Calculated properties

formula & symmetry & case & functional & remark & highest Γ-point phonon frequency [cm⁻¹] \\
\hline
TaIrCo2 & P4/mmm & - & MACE-MPA-0 (machine-learned potential) & without LO-TO splitting & 212 \\
MnFeCoNi5 & Pmm2 & - & PET-OMat-S (machine-learned potential) & without LO-TO splitting & 282 \\
RbLaS2 & R-3m & -1.2% biaxial strain in the (10-10) plane & PBEsol & without LO-TO splitting & 241 \\
Fe2Co4SbSi & R-3m & - & MACE-MPA-0 (machine-learned potential) & without LO-TO splitting & 355 \\